DFT results

Task: estimate the DFT-PBEsol result for Ce2Pt4Sn3Zn (P-4m2, tetragonal) (-2.25% equibiaxial strain in (110)).
Answer: magnetic moment 0.17 μ_B/atom

Task: estimate the DFT (r2SCAN) result for EuO6SrTi2 (I-42m, tetragonal) (at a pressure of 4 GPa).
Answer: magnetic moment 0.69 μ_B/atom

Task: estimate the hybrid DFT (HSE06) result for Al3BaCu6Eu2 (C2/m, monoclinic) (+1.2% equibiaxial strain in (010)).
Answer: magnetic moment 1.25 μ_B/atom

Task: estimate the PBEsol+SOC result for Ba2CoNiSb2 (P-6m2, hexagonal).
Answer: magnetic moment 0.25 μ_B/atom

Q: What does DFT (r2SCAN) give for FeIrPt6 (I4/mmm, tetragonal) (+2% equibiaxial strain in (001))?
A: The magnetic moment is 0.62 μ_B/atom.

Task: estimate the DFT (r2SCAN) result for F2MoOTl (P4/mmm, tetragonal) (atomic ordering with P4/mmm symmetry).
Answer: magnetic moment 0.21 μ_B/atom

Q: What does DFT-PBEsol give for Mn3RuTi4 (Pmmm, orthorhombic) (-0.8% equibiaxial strain in (001))?
A: The magnetic moment is 0.20 μ_B/atom.

Q: What does MS-B86bl give for Fe2O4Zn (I41/amd, tetragonal)?
A: The magnetic moment is 0.00 μ_B/atom.

Task: estimate the r2SCAN0 result for F3GaV (Pm-3m, cubic) (-1% equibiaxial strain in (001)).
Answer: magnetic moment 0.00 μ_B/atom

Q: What does DFT (r2SCAN) give for CoFeMnPt (Imm2, orthorhombic) (-1.2% axial strain in the [100] direction)?
A: The magnetic moment is 0.00 μ_B/atom.

Task: estimate the hybrid DFT (HSE06) result for CoCuSrZn (R3m, rhombohedral).
Answer: magnetic moment 0.45 μ_B/atom

Task: estimate the rSCAN result for Al2FeRh3 (P4/mmm, tetragonal) (-1.6% equibiaxial strain in (001)).
Answer: magnetic moment 0.73 μ_B/atom

Task: estimate the AM05 result for CrNi6Sn (P4/mmm).
Answer: magnetic moment 0.22 μ_B/atom

Task: estimate the PBE+U result for Fe4HgMn3O12 (C2/m, monoclinic).
Answer: magnetic moment 0.21 μ_B/atom

Q: What does hybrid DFT (HSE06) give for MnTe (P63/mmc) (-2% biaxial strain in the (0001) plane)?
A: The magnetic moment is 0.00 μ_B/atom.

Task: estimate the hybrid DFT (HSE06) result for AuCuMn2N (P4/mmm, tetragonal).
Answer: magnetic moment 0.00 μ_B/atom